DFT results

DFT (r2SCAN) gives Cu3Ge2Sb (P63/mmc) a B0 of 100 GPa.